First-principles data

the A15 Ti$_{3}$Ir(321) surface was studied in DFT-r2SCAN, where its workfunction equals 3.66 eV.
The (21-30) surface of WAl5 (P6322) was studied in DFT-r2SCAN, where its workfunction equals 4.20 eV.
Within DFT-r2SCAN, the Y$_{2}$TiN(001) surface (No. 71) is found to have a workfunction of 3.00 eV.
the Hf$_{4}$Al$_{3}$(11$\bar{2}$0) surface (No. 191) was studied in DFT-r2SCAN, where its workfunction equals 4.35 eV.
Within DFT-r2SCAN, a (110) slab of Pr2NdSi2 (P4/mbm) is found to have a workfunction of 2.60 eV.
the NaAg$_{5}$(11$\bar{2}$1) surface (No. 191) was studied in DFT-r2SCAN, where its workfunction equals 3.88 eV.
Within DFT-r2SCAN, the molybdenum triboride(20$\bar{2}$5) surface (No. 166) is found to have a workfunction of 4.88 eV.
In experiments on Eu (bcc, Im-3m), the work function is 2.5 eV. Within r²SCAN+rVV10, the europium(111) surface (No. 67) is found to have a workfunction of 3.04 eV.
Within DFT-r2SCAN, the SmNbN$_{2}$(012) surface (No. 62) is found to have a workfunction of 2.57 eV.
Within DFT-r2SCAN, the SrMg$_{4}$Ag(211) surface (No. 51) is found to have a workfunction of 3.42 eV.
Within DFT-r2SCAN, the (110) surface of Cr2Mn3Ga (P4/mmm) is found to have a workfunction of 4.54 eV.
the Ho$_{3}$Tl$_{5}$(112) surface (No. 63) was studied in DFT-r2SCAN, where its workfunction equals 3.88 eV.